Calculated properties

CsGe2Pt2 (space group I4/mmm); r2SCAN+rVV10; highest plasma frequency of any direction: 4.02 eV; difference between the highest and the lowest plasma frequency: 2.29 eV
PdPtSe4 (space group C2/m); r2SCAN+rVV10; highest plasma frequency of any direction: 3.24 eV
CaInN (space group Cmcm); r2SCAN+rVV10; highest plasma frequency of any direction: 2.95 eV; difference between the highest and the lowest plasma frequency: 2.24 eV
Pd2Si3Y3 (space group Cmcm); r2SCAN+rVV10; highest plasma frequency of any direction: 3.04 eV; ratio of the middle to the lowest plasma frequency: 1.9
CLuRu (space group P42/mmc); r2SCAN+rVV10; highest plasma frequency of any direction: 5.50 eV; difference between the highest and the lowest plasma frequency: 2.04 eV
Ni2SbTe2 (space group R-3m); r2SCAN+rVV10; highest plasma frequency of any direction: 6.35 eV; mean plasma frequency within the layers: 6.35 eV
Ta2CSb2 (space group P-3m1); r2SCAN+rVV10; highest plasma frequency of any direction: 6.47 eV; mean plasma frequency within the layers: 6.47 eV
Ba2Ga2Se (space group R-3m); r2SCAN+rVV10; highest plasma frequency of any direction: 2.27 eV; ratio of the middle to the lowest plasma frequency: 1.9
Fe3Rh2Sn (space group P-3m1); r2SCAN+rVV10; highest plasma frequency of any direction: 5.21 eV; excess of the majority spin's squared plasma frequency over the minority's: 20.8 eV²
Cu2NaS2 (space group P-3m1); r2SCAN+rVV10; highest plasma frequency of any direction: 3.32 eV; difference between the highest and the lowest plasma frequency: 1.82 eV
Sc5Ru3 (space group P63/mcm); r2SCAN+rVV10; highest plasma frequency of any direction: 3.36 eV; difference between the highest and the lowest plasma frequency: 1.20 eV
Te3Zr (space group P21/m); r2SCAN+rVV10; highest plasma frequency of any direction: 5.23 eV; mean plasma frequency within the layers: 4.04 eV
Ca5Zn3 (space group I4/mcm); r2SCAN+rVV10; highest plasma frequency of any direction: 3.19 eV; difference between the highest and the lowest plasma frequency: 0.25 eV
Hg3Sr (space group P63/mmc); r2SCAN+rVV10; highest plasma frequency of any direction: 5.50 eV; difference between the highest and the lowest plasma frequency: 0.47 eV
Zr5Sn2N3 (space group R-3m); r2SCAN+rVV10; highest plasma frequency of any direction: 4.75 eV; difference between the highest and the lowest plasma frequency: 1.90 eV
MoTe (space group P63/m); r2SCAN+rVV10; highest plasma frequency of any direction: 0.82 eV; difference between the highest and the lowest plasma frequency: 0.03 eV
H2Sr3Tl2 (space group I4/mmm); r2SCAN+rVV10; highest plasma frequency of any direction: 5.35 eV; difference between the highest and the lowest plasma frequency: 3.71 eV
In6Pd6Pr (space group P6/mmm); r2SCAN+rVV10; highest plasma frequency of any direction: 4.05 eV; difference between the highest and the lowest plasma frequency: 1.01 eV
D022 Al3Hf (space group I4/mmm); r2SCAN+rVV10; highest plasma frequency of any direction: 5.18 eV; difference between the highest and the lowest plasma frequency: 0.41 eV
Mo3Si3Ti2 (space group Cmcm); r2SCAN+rVV10; highest plasma frequency of any direction: 4.22 eV
ordered YHg0.5Zn1.5 (space group P6/mmm); r2SCAN+rVV10; highest plasma frequency of any direction: 6.12 eV; difference between the highest and the lowest plasma frequency: 2.32 eV
InPd (space group P6/mmm); r2SCAN+rVV10; highest plasma frequency of any direction: 8.30 eV; difference between the highest and the lowest plasma frequency: 4.81 eV
I3IrY3 (space group P21/m); r2SCAN+rVV10; highest plasma frequency of any direction: 2.19 eV; ratio of the middle to the lowest plasma frequency: 3.8
InS4Ta2 (space group R-3m); r2SCAN+rVV10; highest plasma frequency of any direction: 4.08 eV; difference between the highest and the lowest plasma frequency: 3.35 eV